DFT results

formula, symmetry, case, theory, remark, defect formation energy [eV]
Bi3Ca5, "P63/mcm, No. 193", "neutral bismuth vacancy defect, 32-atom cell, Ca-rich growth conditions", SevenNet-l3i5 (machine-learned potential), -, 0.0
Al3Ru4B2, "P4/mmm, No. 123", "neutral carbon interstitial, pure-element reservoirs, 36-atom supercell", r²SCAN+D3(BJ)-ATM, -, 2.7
LiNaK2Te2, "P-4m2, No. 115", "neutral lithium vacancy defect, pure-element reservoirs, 48-atom supercell", PET-MAD-S 1.6 (machine-learned potential), -, 2.0
CuScMg2, "P4mm, No. 99", "neutral copper on the scandium site, pure-element reservoirs, 32-atom supercell", HSE06, doubtful: it includes the strain energy of another functional's geometry, 0.9
In2Cu3Pd4, "C2/m, No. 12", "neutral copper on the indium site, pure-element reservoirs, 36-atom supercell", PBEsol, -, 1.2
NiFe8Y3, "R-3m, No. 166", "neutral yttrium vacancy defect (20-fold site), pure-element reservoirs, 36-atom supercell", r²SCAN+rVV10, doubtful: it includes the strain energy of another functional's geometry, 4.1
Co7Cu, Fm-3m, "neutral Co vacancy (next to 12 Co), 32-atom cell, Cu-rich", PBEsol, -, 2.2
Ga4BAs5, "I-4, No. 82", "neutral gallium on the boron site, pure-element reservoirs, 40-atom supercell", HSE06, doubtful: it includes the strain energy of another functional's geometry, -0.8
Mo2WNbSi8, "I4/mmm, No. 139", "neutral molybdenum vacancy defect, pure-element reservoirs, 24-atom supercell", WC, doubtful: it includes the strain energy of another functional's geometry, 4.2
AgPd5Y2, "I4/mmm, No. 139", "neutral yttrium on the silver site, pure-element reservoirs, 32-atom supercell", vdW-DF-cx, doubtful: it includes the strain energy of another functional's geometry, 1.0
AlAg2Te3, "Cc, No. 9", "neutral aluminum vacancy defect, pure-element reservoirs, 36-atom supercell", r2SCAN, doubtful: it includes the strain energy of another functional's geometry, 2.6
MoNbSe2Te2, "P-6m2, No. 187", "neutral niobium vacancy defect, pure-element reservoirs, 24-atom supercell", r2SCAN, doubtful: it includes the strain energy of another functional's geometry, 4.6